Simulation summary

crystal & system & functional & remark & result \\
\hline
amorphous TiO2 with 4.1 OH per nm², carrying the product of O-H* + Mo(MeCp)(CO)2(NO) → O-Mo(CO)2(NO)* + MeCpH & reaction Mo(CO)2(NO)* + H2 → Mo(CO)(NO)(H2)* + CO, 1.46 nm² cell, gas at 10 Pa & transition-state theory on rev-vdW-DF2//r2SCAN+rVV10 & not checked against measurements; one patch of a glass that a learned potential made; with estimated vibrations & log10 of the first-order rate constant for reaction of the adsorbed species, in s⁻¹, at 250 °C -6.0 \\
clean copper (111) surface & reaction HfCp(OMe)3 → Hf(OMe)3* + C5H5* (HfCp(OMe)3 = (cyclopentadienyl)trimethoxohafnium) at a full inhibitor layer of butanethiol (bound by BuSH → C4H9S* + ½ H2; 6.1 per nm²), at a gas pressure of 10 Pa, in a 1.48 nm² simulation cell & transition-state theory on optB88-vdW//r2SCAN+rVV10 & not checked against measurements; a structure isn't fully relaxed; a surface atom is drawn up, over an unknown barrier; from a constrained structure, not a true saddle; its electronic state is in doubt; with estimated vibrations & log10 of the first-order rate constant for reaction of the adsorbed species, in s⁻¹, at 250 °C -26.8 \\
a-SiO$_{2}$ slab with 4.1 surface OH per nm² & reaction O-[C3H9Si]* + TiI4 → O-TiI3* + [C3H9Si]I at a full inhibitor layer of (dimethylamino)trimethylsilane (bound by SiMe3(NMe2) + H* → SiC3H9* + C2H7N; 2.8 per nm²), at a gas pressure of 10 Pa, in a 1.45 nm² simulation cell & transition-state theory on rev-vdW-DF2//r2SCAN+rVV10 & not checked against measurements; one patch of a glass that a learned potential made; the slab has a lower form; with estimated vibrations & log10 of the first-order rate constant for reaction of the adsorbed species, in s⁻¹, at 400 °C -6.5 \\
clean ruthenium (0001) surface & reaction HfCpCl3 → Hf(C5H5)Cl2* + Cl* (HfCpCl3 = trichloro(cyclopentadienyl)hafnium) at a full inhibitor layer of acetylacetone (enol) (bound by Hacac → C5H7O2* + ½ H2; 2.5 per nm²), at a gas pressure of 10 Pa, in a 1.57 nm² simulation cell & transition-state theory on optB88-vdW//r2SCAN+rVV10 & not checked against measurements; from a constrained structure, not a true saddle; the inhibitors move aside, over an unknown barrier; the top may be a constrained point on the way into the layer; with estimated vibrations & log10 of the first-order rate constant for reaction of the adsorbed species, in s⁻¹, at 250 °C 0.8 \\
OH-terminated wurtzite ZnO(0001) with a bridging hydroxyl density of 5.6 nm⁻² & reaction RuCp2 → Ru(C5H5)* + C5H5* (RuCp2 = bis(cyclopentadienyl)ruthenium), at a gas pressure of 10 Pa, in a 1.08 nm² simulation cell & transition-state theory on optB88-vdW//r2SCAN+rVV10 & r2SCAN+rVV10 missed its lab check on sticking probabilities; from a constrained structure, not a true saddle; the polar slab has an unscreened field; with estimated vibrations & log10 of the first-order rate constant for reaction of the adsorbed species, in s⁻¹, at 250 °C -1.4 \\
β-Si3N4(0001) with 6.0 OH and 6.0 NH per nm², carrying the product of O-H* + Mo(PhEt)2 → O-Mo(PhEt)(PhEt·H)* & reaction Mo(PhEt)(PhEt·H)* + H2 → Mo(PhEt·H)(H2)* + PhEt (with the co-reactant's H-H bond parted), at a gas pressure of 10 Pa, in a 1.50 nm² simulation cell & transition-state theory on optB88-vdW//r2SCAN+rVV10 & not checked against measurements; a lower path may exist; from a constrained structure, not a true saddle; the products lie above the transition state; the reference surface relaxed to a lower form; the slab has a lower form; the surface rearranged as it relaxed; with estimated vibrations & log10 of the first-order rate constant for reaction of the adsorbed species, in s⁻¹, at 250 °C 0.1 \\
clean tungsten (110) surface & reaction Ru(tmm)(CO)3 → Ru(tmm)(CO)3* (between the inhibitors; Ru(tmm)(CO)3 = tricarbonyl(trimethylenemethane)ruthenium) at a full inhibitor layer of butanal (bound by butanal → C4H7O* + ½ H2; 4.0 per nm²), less one molecule per cell,, at a gas pressure of 10 Pa, in a 1.48 nm² simulation cell & transition-state theory on optB88-vdW//r2SCAN+rVV10 & not checked against measurements; from a constrained structure, not a true saddle; the inhibitors move aside, over an unknown barrier; the top may be a constrained point on the way into the layer; the top may be too high; with estimated vibrations & log10 of the first-order rate constant for reaction of the adsorbed species, in s⁻¹, at 250 °C -2.0 \\
amorphous MoO$_{3}$ slab with a surface OH density of 4.1 per nm², modeling the native oxide on molybdenum & reaction MoCl5 → MoCl4* + Cl* at a full inhibitor layer of butylphosphonic acid (bound by BuPO3H2 + OH* → PC4H10O3* + H2O; 3.4 per nm²), at a gas pressure of 10 Pa, in a 1.46 nm² simulation cell & transition-state theory on r2SCAN+rVV10 & not checked against measurements; a lower path may exist; a structure isn't fully relaxed; from a constrained structure, not a true saddle; may be too low, as electrons probably enter the slab's coarsely sampled conduction band; one patch of a glass that a learned potential made; with estimated vibrations & log10 of the first-order rate constant for reaction of the adsorbed species, in s⁻¹, at 400 °C 6.5 \\
a-WO$_{3}$ surface (4.1 OH nm⁻²) representing the native oxide of tungsten & reaction O-H* + HfCl4 → O-HfCl3* + HCl at a full inhibitor layer of butylphosphonic acid (bound by BuPO3H2 + OH* → PC4H10O3* + H2O; 1.4 per nm²), less one molecule per cell,, at a gas pressure of 10 Pa, in a 1.46 nm² simulation cell & transition-state theory on optB88-vdW//r2SCAN+rVV10 & not checked against measurements; one patch of a glass that a learned potential made; with estimated vibrations & log10 of the first-order rate constant for reaction of the adsorbed species, in s⁻¹, at 250 °C 8.6 \\
pristine cubic TaN(100), distorted & reaction Hf(OiPr)4 → C12H27HfO4* + H* (by C-H scission, with the H going to the surface's N; Hf(OiPr)4 = tetraisopropoxohafnium), at a gas pressure of 10 Pa, in a 1.54 nm² simulation cell & transition-state theory on rev-vdW-DF2//r2SCAN+rVV10 & this method missed its lab check on sticking probabilities; a structure isn't fully relaxed; its electronic state is in doubt; the ideal slab's distortion is peculiar to this cell; with estimated vibrations & log10 of the first-order rate constant for reaction of the adsorbed species, in s⁻¹, at 250 °C 0.3 \\
hydroxylated m-ZrO$_{2}$($\bar{1}$11) slab carrying 4.5 bridging OH per nm² & reaction Ru(acac)3 → RuC15H21O6* (in which its C bonds to the surface's O; Ru(acac)3 = tris(acetylacetonato)ruthenium), at a gas pressure of 10 Pa, in a 1.33 nm² simulation cell & transition-state theory on HSE06-D3(BJ)//r2SCAN+rVV10 & r2SCAN+rVV10 missed its lab check on sticking probabilities; a lower, reacted state exists; crowded by its periodic images & log10 of the first-order rate constant for reaction of the adsorbed species, in s⁻¹, at 250 °C 6.0 \\
a-HfO$_{2}$ slab with 6.7 surface OH per nm² & reaction O-H* + HfCl4 → O-HfCl3* + HCl at a full inhibitor layer of 1,2-ethanedithiol (bound by ethanedithiol + OH* → C2H5S2* + H2O; 3.3 per nm²), at a gas pressure of 10 Pa, in a 1.19 nm² simulation cell & transition-state theory on HSE06-D3(BJ)//r2SCAN+rVV10 & not checked against measurements; an unconfirmed saddle; one patch of a glass that a learned potential made; with estimated vibrations & log10 of the first-order rate constant for reaction of the adsorbed species, in s⁻¹, at 250 °C 2.2 \\
4H-SiC(0001) with each outermost Si atom capped by a single OH & reaction O-H* + Hf(MeCp)2Me(OMe) → O-Hf(MeCp)2Me* + MeOH (Hf(MeCp)2Me(OMe) = methoxo(methyl)bis(methylcyclopentadienyl)hafnium), at a gas pressure of 10 Pa, in a 0.98 nm² simulation cell & transition-state theory on optB88-vdW//r2SCAN+rVV10 & r2SCAN+rVV10 missed its lab check on sticking probabilities; on the hexagonally stacked one of this polytype's two terraces; with estimated vibrations & log10 of the first-order rate constant for reaction of the adsorbed species, in s⁻¹, at 250 °C -5.5 \\
a-InGaZnO$_{4}$ slab with 6.9 surface OH per nm² & reaction O-H* + Ru(PhEt)(Et-chd) → O-Ru(Et-chd)(PhEt·H)* (Ru(PhEt)(Et-chd) = (1-ethyl-1,4-cyclohexadiene)(ethylbenzene)ruthenium), at a gas pressure of 10 Pa, in a 1.16 nm² simulation cell & transition-state theory on rev-vdW-DF2//r2SCAN+rVV10 & this method missed its lab check on sticking probabilities; a higher saddle may lie on the way; a lower path may exist; an unconfirmed saddle; crowded by its periodic images; from a constrained structure, not a true saddle; one patch of a glass that a learned potential made; the slab has a lower form; with estimated vibrations & log10 of the first-order rate constant for reaction of the adsorbed species, in s⁻¹, at 250 °C 0.4 \\
clean cobalt (0001) surface & reaction Hf(NMe2)4 → C8H23HfN4* + H* (by C-H scission; Hf(NMe2)4 = tetrakis(dimethylamido)hafnium) at a full inhibitor layer of butylphosphonic acid (bound by BuPO3H2 → PC4H10O3* + ½ H2; 5.4 per nm²), at a gas pressure of 10 Pa, in a 1.47 nm² simulation cell & transition-state theory on optB88-vdW//r2SCAN+rVV10 & not checked against measurements; a surface atom is drawn up, over an unknown barrier; from a constrained structure, not a true saddle; with estimated vibrations & log10 of the first-order rate constant for reaction of the adsorbed species, in s⁻¹, at 250 °C -54.0 \\
Si0.5Ge0.5(100)-(2×1), with one H on each dimer atom & reaction Si-H* + B2H6 → Si-B2H5* + H2, 1.22 nm² cell, gas at 10 Pa & transition-state theory on rev-vdW-DF2//r2SCAN+rVV10 & this method missed its lab check on sticking probabilities; an approximate top, which may be no true saddle; one random arrangement of the alloy; with estimated vibrations & log10 of the first-order rate constant for reaction of the adsorbed species, in s⁻¹, at 250 °C -3.0 \\
bare TiN(100) slab & reaction Mo(cht)(CO)3 → Mo(cht)(CO)2* + CO* (Mo(cht)(CO)3 = tricarbonyl(cycloheptatriene)molybdenum) at a full inhibitor layer of aniline (bound by aniline → C6H6N* + ½ H2; 4.5 per nm²), at a gas pressure of 10 Pa, in a 1.78 nm² simulation cell & transition-state theory on rev-vdW-DF2//r2SCAN+rVV10 & not checked against measurements; from a constrained structure, not a true saddle; the inhibitors move aside, over an unknown barrier; with estimated vibrations & log10 of the first-order rate constant for reaction of the adsorbed species, in s⁻¹, at 250 °C -37.2 \\
Mo(110) surface covered by half a monolayer of oxygen on triply coordinated sites in a (2×1) pattern & reaction RuCp2 → Ru(C5H5)* + C5H5* (RuCp2 = bis(cyclopentadienyl)ruthenium), at a gas pressure of 10 Pa, in a 1.12 nm² simulation cell & transition-state theory on rev-vdW-DF2//r2SCAN+rVV10 & this method missed its lab check on sticking probabilities; a higher saddle may lie on the way; with estimated vibrations & log10 of the first-order rate constant for reaction of the adsorbed species, in s⁻¹, at 250 °C 1.7 \\
H-passivated Ge(100)-2×1 with each dimer atom bonded to one H & reaction Ge-H* + MoOCl4 → Ge-(MoOCl4·H)*, at a gas pressure of 10 Pa, in a 1.28 nm² simulation cell & transition-state theory on HSE06-D3(BJ)//r2SCAN+rVV10 & r2SCAN+rVV10 missed its lab check on sticking probabilities; a higher saddle may lie on the way; an electron probably moves on adsorption; its electronic state is in doubt; with estimated vibrations & log10 of the first-order rate constant for reaction of the adsorbed species, in s⁻¹, at 250 °C 1.5 \\
a-Al$_{2}$O$_{3}$ slab with 7.2 surface OH per nm² & reaction MoCl5 → MoCl4* + Cl* at a full inhibitor layer of octylphosphonic acid (bound by OctPO3H2 → OctPO3H2*; 4.5 per nm²), at a gas pressure of 10 Pa, in a 1.11 nm² simulation cell & transition-state theory on HSE06-D3(BJ)//r2SCAN+rVV10 & not checked against measurements; from a constrained structure, not a true saddle; one patch of a glass that a learned potential made; the reference layer relaxed to a lower form; the slab has a lower form; with estimated vibrations & log10 of the first-order rate constant for reaction of the adsorbed species, in s⁻¹, at 400 °C -26.9 \\
clean (001) surface of C54-TiSi$_{2}$ & reaction C5H13O2Si* + H2O → C5H14O3Si + H* at a full inhibitor layer of trimethoxy(propyl)silane (bound by Si(nPr)(OMe)3 → SiC5H13O2* + CH3O*; 1.3 per nm²), at a gas pressure of 10 Pa, in a 1.57 nm² simulation cell & transition-state theory on optB88-vdW//r2SCAN+rVV10 & r2SCAN+rVV10 missed its lab check on layers' densities and losses; a higher saddle may lie on the way; other bonds change too; the slab has a lower form; with estimated vibrations & log10 of the first-order rate constant for reaction of the adsorbed species, in s⁻¹, at 250 °C 4.9 \\
hydroxylated hexagonal La2O3(0001), with 10.0 OH per nm² & reaction O-H* + Hf(NMe2)4 → O-Hf(NMe2)3* + HNMe2 (Hf(NMe2)4 = tetrakis(dimethylamido)hafnium) at a full inhibitor layer of butanethiol (bound by BuSH + OH* → C4H9S* + H2O; 5.8 per nm²), 1.20 nm² cell, gas at 10 Pa & transition-state theory on optB88-vdW//r2SCAN+rVV10 & not checked against measurements; from a constrained structure, not a true saddle; the slab has a lower form; the surface has many forms, and lower ones may exist; with estimated vibrations & log10 of the first-order rate constant for reaction of the adsorbed species, in s⁻¹, at 250 °C -105.1 \\
AlN(0001), with NH2 on three in four of the top Al atoms and NH3 on the rest, carrying the product of Ru(chd)(CO)3 → Ru(chd)(CO)2* + CO & reaction Ru(chd)(CO)2* + H2 → RuH(CO)2(chd·H)*, at a gas pressure of 10 Pa, in a 1.00 nm² simulation cell & transition-state theory on optB88-vdW//r2SCAN+rVV10 & not checked against measurements; the polar slab has an unscreened field; the surface rearranged as it relaxed & log10 of the first-order rate constant for reaction of the adsorbed species, in s⁻¹, at 250 °C 8.4 \\
bare NiSi(010), in the setting Pnma, whose b is the shortest axis & reaction Hf(NMe2)4 → C8H23HfN4* + H* (by C-H scission; Hf(NMe2)4 = tetrakis(dimethylamido)hafnium) at a full inhibitor layer of aniline (bound by aniline → C6H6N* + H*; 2.7 per nm²), less one molecule per cell,, 1.13 nm² cell, gas at 10 Pa & transition-state theory on optB88-vdW//r2SCAN+rVV10 & not checked against measurements; an unconfirmed saddle; the slab has a lower form; with estimated vibrations & log10 of the first-order rate constant for reaction of the adsorbed species, in s⁻¹, at 250 °C -6.2 \\
disordered RuO2 layer on Ru(0001), with 3.8 OH per nm² (a model of ruthenium's native oxide), carrying the product of O-H* + RuO4 → O-RuO3(OH)* & reaction RuO3(OH)* + H2 → RuHO2(OH)2*, at a gas pressure of 10 Pa, in a 1.57 nm² simulation cell & transition-state theory on optB88-vdW//r2SCAN+rVV10 & not checked against measurements; its electronic state is in doubt; one patch of a glass that a learned potential made; the reference surface relaxed to a lower form; the surface rearranged as it relaxed; with estimated vibrations & log10 of the first-order rate constant for reaction of the adsorbed species, in s⁻¹, at 250 °C 3.3 \\
clean iridium (111) surface & reaction [C4H9S]* + MoO2Cl2 → Cl* + [C4H9S]MoO2Cl at a full inhibitor layer of butanethiol (bound by BuSH → C4H9S* + ½ H2; 5.7 per nm²), less one molecule per cell,, at a gas pressure of 10 Pa, in a 1.59 nm² simulation cell & transition-state theory on optB88-vdW//r2SCAN+rVV10 & not checked against measurements; from a constrained structure, not a true saddle; the adsorbed precursor is ionized, so this holds only at about one per cell; the products lie above the transition state; the top may be a constrained point on the way into the layer; with estimated vibrations & log10 of the first-order rate constant for reaction of the adsorbed species, in s⁻¹, at 400 °C 8.3 \\